Computed values

According to DFT-r2SCAN, LaReH9 in No. 187 has a maximum zone-center phonon frequency without the nonanalytic correction of 1964 1/cm, a minimum optical vibrational frequency of 103 1/cm and a frequency of H vibrating in phase with its periodic images of 1237 1/cm. According to HSE06, on the structure from r²SCAN+rVV10, Na3AlF6 in P21/c has a HSE06 electronic dielectric constant of 1.81. According to DFT-r2SCAN, Ca4YO(BO3)3 in No. 8 has a density ρ of 3.29 g/cc, a formation energy ΔE_cp relative to the most competing phases of 2 meV per atom and a cohesive energy of 6.54 eV/atom. In the lab, it shows a density of 3.269 g/cm³. At the DFT-r2SCAN level, HgAlS2 in No. 38 shows a clamped-ion permittivity ε_∞ computed with the r2SCAN functional of 6.12. At the DFT-r2SCAN level, chalcopyrite ZnSiP2 shows a formation energy from the elements of -0.40 eV/atom. In experiments on ZnSiP2 (I-42d), the formation enthalpy is -123.9 kJ/mol, or -0.321 eV/atom. At the DFT-r2SCAN level, La3Sb in No. 194 shows a density ρ of 7.06 g/cc, a cohesive energy of 4.25 eV/atom and a density of states at the Fermi level of 1.33 per eV per atom. According to DFT-HSE06, SbAsO3 in No. 160 has a formation energy from the elements of -1.16 eV/atom. At the DFT-PBEsol level, Y2TcH6 in No. 225 shows an ω_log of 16.3 meV, an intrinsic London penetration depth of 105 nm, a ξ_0 (clean limit) of 5 nm, a spread of SC gap Δ(k) over the FS of 30 % and a twice the first moment of the Eliashberg function α²F(ω) of 1895 meV². According to DFT-r2SCAN, filled skutterudite YRu4P12 has a volume per atom of 15.3 Å³/atom. According to DFT-PBEsol, CuSi2P3 in No. 44 has a direction-averaged CLTE (PBEsol, full QHA, T = 300 K) of 4.4 ×10⁻⁶ K⁻¹ and a proportion of the expansion from γ > 0 modes offset by γ < 0 modes at 300 K in PBEsol of 20 %. According to G0W0 from r²SCAN (with r²SCAN's spin-orbit coupling added), RbYSe2 in No. 166 has a minimum vertical band gap from one-shot GW with spin-orbit coupling of 4.25 eV and a theoretical G₀W₀+SOC gap difference E_g(direct) − E_g(fundamental) of 0.84 eV. At the TASK level, MgZnNBr in No. 24 shows a theoretical TASK band gap indirectness (E_dir − E_g) of 0.08 eV. According to DD-r²SCANH, rhombohedral NaN3 has a theoretical electronic band gap of 7.74 eV. At the DFT-r2SCAN level, KGaO2 in No. 46 (remark: without LO-TO splitting) shows a highest optical phonon frequency at Γ of 823 1/cm. According to DFT-r2SCAN, Na6ZnO4 in No. 186 has an orientation-averaged dn/dp of -5.05 10⁻³ per GPa, a stress-optical constant C_max of 3.01 per TPa, a max. AOFM for longitudinal acoustic waves of 1.61 10⁻¹⁵ s³/kg and a maximum Brillouin figure of merit n⁷p²/(ρv) of 53.7 10⁻⁹ m² s/kg. At the DFT-r2SCAN level, Ca2YS3 in P-3m1 shows an optical transmission window width above the lowest-energy plasmon of 1.90 eV, a width of the spectral range with hyperbolic behavior of 0.59 eV, a C*_ab of 35, a lightness L* of 30, an a* (CIE 1976 L*a*b*) of 34 and a b* value of -8.